Simulation summary

Crystal  Symmetry  Case  Method  Remark  Magnetization M [Bohr magnetons per atom]
trigonal CsMnBiCl6  P312  -  r2SCAN+rVV10  -  0.56
FeIrB  -  (100) film, about 8 Å thick (on the ordered crystal's own axes), with Co for the outermost Fe  HSE06  -  0.94
monoclinic HfVO4  C2/m  -  PBEsol  -  0.17
Mn2Zr2CGe2  I4/mmm  -  HSE06  -  1.07
tetragonal Fe2PtPdNi2  P4/mmm  (110) face, film thickness 7.4 Å  r2SCAN  -  1.44
tetragonal Sr2CoWO6  I4/m  (100) face, film thickness 8.3 Å  r2SCAN  not the ground state  0.30
orthorhombic FeCoNi3  Cmcm  (001) face, film thickness 13.9 Å  PBEsol  -  1.29
Hf5Fe4Zn  P4/mmm  (110) surface, 6.6 Å film  PBEsol  -  0.17
hexagonal TiMnGaC  P63mc  (10-10) face, film thickness 10.2 Å  r2SCAN  doubtful: the cell isn't fully relaxed  0.76
tetragonal Rb2CrCl4  I4/mmm  (100) face, film thickness 5.0 Å  PBEsol+SOC  -  0.57
TbNi2P2  I4/mmm  -  PBEsol+SOC  -  1.16
Nd2Bi3SbO8I2  I4mm  -  PBEsol  -  0.37